[LAK on r2SCAN geometries] Te-site-doped ZnTe (F-43m) with 5.6×10²⁰ As atoms per cm³ (3.12% of that sublattice), periodic dopant array, charge state q = 0, cell fixed to the undoped r2SCAN+rVV10 lattice, no SOC (remark: not checked against measurements): Ω_cell × rms hole–dopant matrix element M_kk′ for k and k′ 0.52 Å⁻¹ apart at 0.21 eV from the band edge = 52 eV Å³
[PBEsol on HSE06 geometries] baddeleyite (ZrO2), Ir replacing Zr (IrZr), charge -2, spin 1/2, about C1 symmetry, nucleus: Zr with 7 O at 2.05 to 2.34 Å, 3.63 Å from the atom with the most spin (remark: hardly checked against measurements for such a metal; this charge is never the stable one; the isotropic part lacks core polarization): ⁹¹Zr anisotropic hyperfine coupling constant b (A∥ = a + 2b) = -1.77 MHz
[r2SCAN ΔSCF on r2SCAN+rVV10 geometries] AlN(10-10), with one NH2 on each top Al and one H on each top N, Ta atom (in H7N3Ta; bonded to 3 N, and to 2 N of the surface) of the adsorbed product of the step N-H* + N-Ta(NH2)4* → (N)2Ta(NH2)3* + NH3 (earlier: TaCl5 binds at N-H and loses Cl as HCl, then NH3 replaces the grafted group's Cl with NH2, releasing HCl (four times)), coverage 1.08 per nm² (remark: its lab check passed, but had no case like this; one NH2 had gained or lost an atom beforehand, which the equation doesn't show; its calibration, in a metal, may not carry over; the product may have lower forms; less sure for a transition metal in a compound): Ta 4f7/2 binding energy (referenced to the vacuum level of the adsorbate-free surface, calibrated to one measured line) = 28.42 eV
[TASK on r2SCAN geometries] Ga-site-doped GaSb (F-43m) with 5.5×10²⁰ Tl atoms per cm³ (3.12% of that sublattice), periodic dopant array, charge state q = 0, cell fixed to the undoped r2SCAN+rVV10 lattice, no SOC (remark: the same calculation in HSE06 missed its lab check): calculated doping-induced band gap change between the host-like band edges = -0.037 eV
[ωB97M-V/C-PCM//B3LYP-D4] Si–O bond cleavage by aqueous OH⁻ in the low-k organosilicate cluster model Si(CH3)(OH)2-OSiH3, microsolvated by 2 extra waters, 1 mol/L etchant, associative route (remark: this method missed its lab check): Gibbs energy of activation at 25 °C taken as the largest increase from the reactants or any preceding minimum = 47.9 kJ/mol, log10(k_Eyring/s⁻¹) per bond at 25 °C with 1 mol/L etchant = 4.4
[r²SCAN] monoclinic HfO2, complex formed by Si replacing Hf and Si replacing Hf (SiHf–SiHf), spin-polarized, total moment 1 μB at charge state -1 and 0 μB at charge state -2 (remark: one charge is never the lowest (negative U); such energies were too low in their lab check): vertical optical ionization energy, electron to the conduction band, initial charge state -2 = 1.73 eV
[HSE06] rhombohedral BaTiO3 in R3m, interstitial Mo (remark: a lower state may be missing; the guest may have taken a host atom's site; a further charge may be stable; this method missed its lab check): maximum stable charge state, q_max = 6 e
[r²SCAN] diffusion of the pair of substitutional S and a vacancy on Cu sites along the Σ5 (310)[001] symmetric tilt grain boundary in θ-CuAl2 (remark: not checked against measurements; the defect's lowest form includes an antisite, and might come apart): defect formation energy at the boundary minus that of the same defect in bulk CuAl2 = -0.79 eV
[binary-encounter-Bethe (BEB) theory on Hartree-Fock orbitals with an ωB97M-V threshold] gaseous TaO2Br, name: bromodioxotantalum (remark: not checked against measurements): total ionization cross section at an incident electron energy of 12 eV = 0.101 Å²
[HISS] α-Al2O3 in R-3c, Te on O's site, net spin 1 μB at charge +1 and 0 μB at charge 0 (remark: such values missed their lab check): emission FWHM at 0 K for electron capture in charge state +1 = 0.67 eV, spectral width of the emission at T = 0 K (h⁺ capture, initial q = 0) = 0.63 eV
[harmonic transition-state theory on r2SCAN+rVV10//rev-vdW-DF2] the reaction AlI* → Al* + I* on Al/Co-terminated CoAl(110) precovered with 5.5 P per nm², 0.91 nm² cell (remark: the same calculation in rev-vdW-DF2 missed its lab check on clean surfaces' barriers; the energy of spin polarization is rev-vdW-DF2's; the program warned about an electronic state; the slab's lower magnetic state isn't used): log10(k_f/s⁻¹) at 200 °C = -0.6, log10(k_f/s⁻¹) at 300 °C = 1.6, log10(k_f/s⁻¹) at 400 °C = 3.2
[ωB97M-V/SMD//B3LYP-D4 with 12 explicit outer waters] dissociation of [Co(CH2N5)2(H2O)4] into [Co(CH2N5)2(OH)(H2O)]⁻, H⁺ and 2 H2O in water, ligand, in any protonation state: 5-aminotetrazolate (remark: this method missed its lab check; the method's mean absolute error on like measurements is 1.6 log units): pK_a at 25 °C = 11.7, ΔG°_rxn(25 °C) = 66.7 kJ/mol